We ran r2SCAN+U+rVV10 on monoclinic CrH2P3O10·2H2O (space group P2/c, monoclinic) and found that its magnetization M is 0.1 Bohr magnetons per atom.

We ran r2SCAN+rVV10 on CuAsO3 (space group Pmma) and found that its magnetization M is 0.0 Bohr magnetons per atom.

We ran r²SCAN on V8O15 (space group P-1) and found that its magnetization M is 0.4 Bohr magnetons per atom.

When monoclinic CrTe3 (space group P21/c, monoclinic) is calculated with r2SCAN+rVV10, the magnetization M is 0.0 Bohr magnetons per atom.

We ran r²SCAN on cubic Ca6NbO8 (space group Fm-3m, cubic) and found that its magnetization M is 0.0 Bohr magnetons per atom.